formula  system  method  remark  mean H-O ICOHP (added H bonded to 1 O) [eV]  mean H-O bond order ICOBI (added H bonded to 1 O)
initially bare a-HfO2 with 0.8 HCl adsorbed per nm²  1.20 nm² slab cell  r2SCAN+rVV10  from a provisional projection; one patch of a glass that a learned potential made  -9.27  0.79
TiO2(101) (anatase, initially bare) after HF adsorption to a surface coverage of 1.7 per square nanometer  1.16 nm² slab cell  r2SCAN+rVV10  from a provisional projection  -9.33  0.78